DFT results

Within PBE, Mg<sub>3</sub>Sc<sub>2</sub>N<sub>4</sub> in C2/c is found to have a mean bond length between the Sc site and its 4 nearest neighbours of 2.166 Å.
LaScO<sub>3</sub> in C2/m was studied in PBE, where its mean bond length between the Sc site and its 4 nearest neighbours equals 2.072 Å.
Within PBEsol, Sc<sub>2</sub>GaN<sub>3</sub> in Pm is found to have a mean bond length between the Sc site and its 4 nearest neighbours of 2.081 Å.
Within PBE, ordered Ga<sub>0.25</sub>Sc<sub>0.75</sub>N in Pm is found to have a mean bond length between the Sc site and its 4 nearest neighbours of 2.151 Å.
InScAlN3 in Cm was studied in PBE, where its mean bond length between the Sc site and its 4 nearest neighbours equals 2.093 Å.
Within PBE, ScAlGa2N4 in Pm is found to have a mean bond length between the Sc site and its 4 nearest neighbours of 2.074 Å.
Within r2SCAN, ordered Sc<sub>0.25</sub>Al<sub>0.75</sub>N in Cm is found to have a mean bond length between the Sc site and its 4 nearest neighbours of 2.061 Å.
Within r2SCAN, ordered Sc<sub>0.75</sub>Al<sub>0.25</sub>N in Pm is found to have a mean bond length between the Sc site and its 4 nearest neighbours of 2.131 Å.